Simulation summary

- Sn$_2$Ge$_5$Si (Pm, monoclinic), neutral missing Ge atom (VGe) (site 5 of 5), supercell size: 32 atoms: DFT (LDA) electronic DOS in a window of about ±0.4 eV centered on the Fermi energy 0.216 states/eV per atom
- Cd3HgTe4 (P3m1), (11-20) surface, 11.5 Å film: DFT-r2SCAN calculated bandgap energy 1.50 eV [expt.: Cd0.75Hg0.25Te (alloy, F-43m): optical gap = 1.03 eV (film, electrodeposited, annealed at 300 C, optical absorption)]